Simulation summary

## C28H16N4O2S2 (space group P-1, #2)
DFT-r2SCAN results
r2SCAN band gap without spin-orbit coupling: 0.42 eV

## gallium antimonide
DFT-r2SCAN results
r2SCAN band gap without spin-orbit coupling: 0.52 eV
measured: band gap 0.7 eV (cubic, 300 K)

## SrBa2F6 (space group Immm, #71)
DFT-r2SCAN results
r2SCAN band gap without spin-orbit coupling: 7.37 eV

## C12H6CdF2N2O4 (space group C2/c, #15)
DFT-r2SCAN results
r2SCAN band gap without spin-orbit coupling: 3.46 eV

## tin(II) tetrachloroaluminate (space group C2/c, #15)
DFT-r2SCAN results
r2SCAN band gap without spin-orbit coupling: 4.41 eV

## Cs3Ca2F7 (space group I4/mmm)
DFT-r2SCAN results
r2SCAN band gap without spin-orbit coupling: 7.20 eV

## SbNS2F6 (space group C2/m)
DFT-r2SCAN results
r2SCAN band gap without spin-orbit coupling: 2.73 eV

## Pt3Rb2Te4 (space group Fmmm, #69)
DFT-r2SCAN results
r2SCAN band gap without spin-orbit coupling: 0.88 eV